First-principles data

crystal	case	functional	remark	vertical level above valence band of monolayer MoS2 (charge 0 to -1) [eV]	relaxation energy after the vertical transition (charge 0 to -1) [eV]	vertical level above valence band of monolayer MoS2 (charge -1 to 0) [eV]	relaxation energy after the vertical transition (charge -1 to 0) [eV]	mass-weighted displacement ΔQ between the charge states (0/-1) [amu^½ Å]
a Mo vacancy near the interface of amorphous HfO2 on monolayer MoS2	3.1 Å into the monolayer MoS2 from interface 2, at a site bonded to 6 S	HSE06+D3(BJ)	one site in one model; a metastable level; the carrier is trapped on other atoms nearby; this method missed its lab check	1.12	0.22	0.72	0.18	1.5